First-principles data

We ran r2SCAN on NiGe on Ga2AsSb(001) and found that its interfacial energy σ is 0.98 J m⁻². When the SrO2 (001) [I4/mmm]/InNbO4 (010) [P2/c] interface is calculated with r2SCAN+rVV10, the work of separation W_sep is 1.04 J m⁻², the d_min (film–substrate) is 2.50 Å and the interfacial dipole shift is -0.98 eV. We ran r2SCAN+rVV10 with HSE06 band edges on V2C (110) [Pbcn] deposited on SbI3 (10-11) [R-3] (remark: this method failed a lab check: a barrier's change between two metals on one substrate) and found that its n-type barrier height is 0.28 eV and its p-type barrier height is 1.91 eV. When F-43m GaSb(110) on P42/nmc ZrO2(100) is calculated with r2SCAN+rVV10 with HSE06 band edges, the ΔEv (GaSb relative to ZrO2) is 3.88 eV and the ΔEc (GaSb relative to ZrO2) is -1.20 eV. When the crystalline Mo3VC4/Al2O3 interface is calculated with r2SCAN (remark: a learned potential made the glass; this method failed its lab check), the effective work function (EWF) is 4.229 eV. When Ag/ZnSe (110) is calculated with r2SCAN, the interfacial energy σ is 0.81 J m⁻². When I41/a BaWO4(001) on Ibam SiS2(010) is calculated with r2SCAN+rVV10, the work of separation W_sep is 0.34 J m⁻², the d_min (film–substrate) is 3.11 Å and the interfacial dipole shift is 0.19 eV. When Mg0.375Zn0.625O/ZnO on GaN(0001) is calculated with HSE06+SOC, the ΔEc (ZnO relative to Mg0.375Zn0.625O) is -0.508 eV, the calculated Eg(Mg0.375Zn0.625O) is 3.332 eV and the calculated Eg(ZnO) is 2.459 eV. When SrMg2N2 (0001) [P-3m1] grown on CaTa4O11 (11-20) [P6322] is calculated with r2SCAN+rVV10 with HSE06 band edges, the ΔEv (SrMg2N2 relative to CaTa4O11) is 2.05 eV and the ΔEc (SrMg2N2 relative to CaTa4O11) is 0.05 eV. When the Cu2CdSnS4 (001) [I-42m]/Cs2S (001) [Pnma] interface is calculated with r2SCAN+rVV10, the work of separation W_sep is 0.63 J m⁻², the d_min (film–substrate) is 2.19 Å and the interfacial dipole shift is 2.33 eV. When Pm-3m TmIn3(100) on P6/mmm HfB2(10-11) is calculated with r2SCAN+rVV10, the work of separation W_sep is 2.72 J m⁻², the d_min (film–substrate) is 2.50 Å and the work function of TmIn3 minus that of HfB2 is -0.71 eV. When the AlGaAs (Al fraction 0.375)–GaAsP (P fraction 0.25) heterointerface on GaAs(001) is calculated with HSE06+SOC, the ΔEc (GaAs0.75P0.25 relative to Al0.375Ga0.625As) is -0.159 eV, the ΔEv (Al0.375Ga0.625As relative to GaAs0.75P0.25) is -0.147 eV, the calculated Eg(Al0.375Ga0.625As) is 1.812 eV and the calculated Eg(GaAs0.75P0.25) is 1.506 eV.